- SnSe5 [C2/m]: r2SCAN meta-GGA average electron effective mass 0.31 m₀
- Y3BiO4Se2 [Amm2]: HSE03+SOC average electron effective mass 0.90 m₀